{"formula": "BaIn3Ga", "sg": "I4mm", "xc": "DFT-r2SCAN", "bulk modulus [GPa]": 43}
{"formula": "CaLa2CoO6", "sg": "P21/c", "xc": "r²SCAN+U", "hole effective mass mh* at 7° from [001] [m0]": 2.9, "mh at 7° to the (100) plane normal [m0]": 7.2, "b-axis hole effective mass [m0]": 8.1}
{"formula": "PtLa3Se2", "sg": "Immm", "xc": "r²SCAN+rVV10", "shear modulus μ [GPa]": 28.2, "elastic modulus [GPa]": 74.7, "Poisson coefficient": 0.32, "density [g/cm^3]": 7.50, "bulk modulus (K) [GPa]": 70.5, "universal anisotropic index": 0.40}
{"formula": "FeKAs", "sg": "P4/nmm", "xc": "r²SCAN+rVV10", "me* in the ab plane [m0]": 0.69, "effective electron mass in the c direction [m0]": 5.8}